Simulation summary

r2SCAN on r2SCAN+rVV10 geometries gives a surface Mo atom (bonded to 10 Mo, and to 2 C of the adsorbate; 0.2 Å above the adsorbate-free surface's top heavy atom) beside intact adsorbed benzotriazole on pristine molybdenum (110) substrate (areal coverage of 0.89 per square nanometer) a Mo Bader charge (ground state) of 0.25 e and a QTAIM charge of Mo in the presence of the core hole, including the hole's charge of -0.21 e.